hexafluorobutadiene adsorbed on GaN(0001), with NH2 on three in four of the top Ga atoms and NH3 on the rest, coverage 0.95 per nm², reacted: split into C4H2NF5 (with NH2 from the surface, unbound) and F (on Ga), 1 C-F bond opened / ωB97M-V//r²SCAN+rVV10 (remark: not checked against measurements; the slab has an unscreened polarization field; other products may be lower) / energy change on reactive adsorption of the gas-phase molecule (negative if exothermic) -2.34 eV
Pt(MeCp)Me3 adsorbed on bare β-Si3N4(0001), coverage 0.67 per nm², reacted: split into PtC9H15 (on N and Si) and H (on N), 3 Pt-C and 1 C-H bonds opened / rev-vdW-DF2//r²SCAN+rVV10 (remark: not checked against measurements; the surface is metastable, as it has a lower form; other products may be lower) / energy change on reactive adsorption of the gas-phase molecule (negative if exothermic) -6.81 eV